Calculated properties

* MoAu2Ag [P4/mmm, tetragonal]: r2SCAN meta-GGA DOS near E_F (about ±0.2 eV) 0.601 states/eV per atom, average band velocity magnitude at E_F 4.825 10⁵ m/s, direction-averaged Drude plasma frequency 5.713 eV, intraband plasma frequency ω_p (E ∥ ab) 6.312 eV, Drude plasma frequency for light polarized along c 4.269 eV, ρ_0λ averaged over transport directions 9.772 10⁻¹⁶ Ω m²
* Ti6CdCu2 [Fmmm]: LDA (VWN) (remark: doubtful: it includes the strain energy of another functional's geometry) mixing enthalpy with respect to I4/mmm Ti2Cd and I4/mmm Ti2Cu 53.85 meV/atom